Simulation summary

near-interface N_O in an a-SiO2/a-InGaZnO4 stack, site with 1 Ga, 1 In and 1 Si neighbors in amorphous InGaZnO4, 0.8 Å away from interface 1 by HISS (remark: one site in one model; a metastable level in HSE06; includes a wider rearrangement of the stack; not converged with the cell's size; an unsure charge correction; the same calculation in HSE06 missed its lab check) → thermodynamic charge-state transition energy (+4/+3) measured from the valence band top of amorphous InGaZnO4 2.33 eV
H2F3⁻ attack on a Si(CH3)2(NH2)-NHSiH3 cluster representing SiCN with Si–N bond rupture in aqueous medium, with 3 extra explicit water molecules and 1 M etchant, via an associative route other than the lowest route identified by PBE0-D3(BJ)/SMD//B3LYP-D4 (remark: this method missed its lab check; ωB97M-V's Si-N barriers are far below those from measured etch rates) → activation free energy at 25 °C (largest rise from the reactants or any earlier minimum) 53.3 kJ mol⁻¹
interfacial Be in the Cu(111)/bcc-Ta(110) coincidence-lattice supercell, one solute atom per 0.78 nm², with Ta strained 3.1% and -2.7% to fit a 14:10 surface-cell match at 10.2° rotation by r2SCAN (remark: this method missed its lab check; an idealized interface, with no sites tried inside the Ta; the conductor would break within itself first) → Rice-Wang embrittlement energy per solute atom, signed negative for embrittlers and positive for cohesion enhancers, solute ending up on the Cu fracture surface 0.29 eV, change in work of separation per area for cleavage that leaves the solute on copper 0.06 J m-2
bare Ir(111) surface, band of the bend of CH bonded to two C and Ru (mixed with the C-C stretch of CH bonded to two C and Ru; the highest in wavenumber of 5 such; one mode per cell) at the reacting site after the step Ru(EtCp)2 → C14H17Ru* + H* (Ru(EtCp)2 dissociates at a C-H bond of an ethyl's CH3), simulation cell of 1.0 nm² by PBEsol (remark: not checked against measurements; the product may have lower forms) → infrared intensity per cell for polarization perpendicular to the surface 0.7 km/mol
rutile O2Ti in No. 136, Ni-for-Ti substitution, charge +2, spin 1, about Cs symmetry, nucleus: O with 1 Ni at 1.87 Å and 2 Ti at 1.93 to 2.10 Å, 2.6 Å from the atom with the most spin by r2SCAN on HSE06 geometries (remark: a lower, rearranged state exists; the ground state is unsure) → nuclear quadrupole coupling constant of ¹⁷O -7.41 MHz, net spin within the atom's Voronoi cell 0.054 electrons
Ge in Fd-3m, Se on Ge's site at the 90° Shockley partial, Burgers vector 1/6⟨112⟩, line along ⟨110⟩, glide plane (111), core structure: glide set, with the double-period reconstruction, one defect per 16.1 Å of line by r2SCAN (remark: this method missed its lab check in Si) → Eb to the dislocation (Eb > 0 attractive), EF − E_VBM = 0.02 eV 0.90 eV, Eb to the dislocation (Eb > 0 attractive), EF − E_VBM = 0.24 eV 1.20 eV
rock-salt MgO, pair made of H in an interstitial position and a Ga-for-Mg substitution, trigonal C_3v center, charge q = 0 by RPBE at r2SCAN's lattice → H-Ga bond distance at the defect site 1.475 Å
h-BN in No. 194, vacancy on the B sublattice, net spin moment: 2 μB for charge -1, 1 μB for charge -2 by r2SCAN (remark: one vibration describes it poorly; such values missed their lab check) → Huang–Rhys factor S for relaxation in charge state -1 from the geometry of charge state -2 44, effective vibrational quantum ħΩ at charge -1 along the generalized coordinate Q between charge states -1 and -2 28 meV, Huang–Rhys factor S for relaxation in charge state -2 from the geometry of charge state -1 8.9, effective vibrational quantum ħΩ at charge -2 along the generalized coordinate Q between charge states -1 and -2 79 meV, full width at half maximum of the emission band at 0 K for hole capture at charge -2 0.38 eV
(0001) surface of β-Si3N4 bearing 6.0 NH2 and 6.0 NH per square nanometer, band of the N-H stretch of hydrogen-bonded NH bonded to two Si (the higher in wavenumber of 2 such; one mode per cell) at the reacting site after the step N-H* + SiCl4 → N-SiCl3* + HCl, simulation cell of 1.5 nm² by PBEsol (remark: not checked against measurements; the product may have lower forms) → infrared intensity per cell for polarization perpendicular to the surface 26 km/mol
the aqueous cleavage of the Si-C bond of Si(OH)3-CH3 (a cluster model of a low-k organosilicate) by F⁻, 4 further explicit waters, etchant at 1 mol/L, associative path by r2SCAN-D4/SMD//B3LYP-D4 (remark: this method missed its lab check) → G(reactant complex) − G(separated reactants) at 25 °C 3.1 kJ mol⁻¹, Gibbs energy of activation Δ‡G for TS1 measured from the isolated reactants (formation of the Si-F bond, 25 °C) 51.3 kJ mol⁻¹, free energy of the adduct intermediate relative to the isolated reactants at 25 °C 37.7 kJ mol⁻¹, Gibbs energy at 25 °C of the second transition state, where the Si–C bond is cleaved and hydrogen is transferred, referenced to infinitely separated reactants 144.1 kJ mol⁻¹, ΔG(separated reactants → product complex) at 25 °C -80.0 kJ mol⁻¹
clean (-111)-oriented monoclinic ZrO2 surface, Cl atom (in Cl5W; bonded to W; Cl-W 2.31 Å) of reacted WCl6 (split into Cl5W (on O and Zr) and Cl (on Zr)), surface concentration Γ = 0.75 nm⁻² by r2SCAN ΔSCF on r2SCAN+rVV10 geometries (remark: not checked against measurements; other products may be lower; less sure, as electrons probably drifted into a level that the hole pulls down) → Cl 2p3/2 core-level shift (CLS) from the line of Cl bound to W in gas-phase WCl6 -1.47 eV, screening contribution to the Cl 2p3/2 binding energy shift with respect to Cl bound to W in gaseous WCl6 -1.02 eV
ZrO2:Ga (Pca2₁, 12.5% cation-site substitution, 3.12% of O sites vacant for charge balance), (111) layer under equibiaxial strain of 0%, one Zr28Ga4O62 special quasi-random cell, domain-wall-free polarization reversal through the tetragonal phase by HSE06 on r2SCAN+rVV10 geometries (remark: not checked against measurements; the polar phase is strongly distorted; the reversed state isn't stable) → barrier toward the tetragonal phase 4.5 meV per formula unit